First-principles data

TiWN2 (P-6m2) | PBEsol | lowest q = 0 optical phonon frequency ν_opt (minus sign if imaginary) 227.8 cm⁻¹
Cs2AgAsBr6 (Fm-3m, No. 225) | PBEsol | lowest q = 0 optical phonon frequency ν_opt (minus sign if imaginary) 25.86 cm⁻¹